Simulation summary

According to PBE, Sn substituting for Mo (site 1 of 2) in TaMoN2 (P-3m1) (1 in 8) has a substitutional energy of 4.31 eV.

According to r²SCAN, a neutral hydrogen interstitial (Hᵢ) in Al₂InSb₃ (No. 119) (supercell size: 30 atoms) has a largest displacement of a host atom of 0.613 Å.

At the optB88-vdW level, a (010) film of NiCu5 (about 11 Å thick) shows a N(E) within ~0.2 eV of EF of 0.391 states/eV per atom.

According to r2SCAN+D3(BJ), PbSi₂GeSn₂ (No. 156) has a calculated Eg of 0.00 eV.